ZrGa2 (P6/mmm) (+4.5% shear strain between [0001] and [11-20]) was studied in SOGGA (remark: doubtful), where its mean Fermi velocity equals 4.839 10⁵ m/s.
monoclinic CNTaW (Pm) was studied in MACE-MPA-0 (machine-learned potential), where its volume equals 10.6 Å³/atom.
orthorhombic C₄V₃Zr (Pmmm) was studied in DFT (PBEsol), where its volume equals 9.8 Å³/atom.
Within HSE06 hybrid DFT, tetragonal ordered Cd₀.₇₅Zn₀.₂₅Te (I-42m) (remark: without LO-TO splitting) is found to have a highest zone-center phonon frequency of 167 cm-1.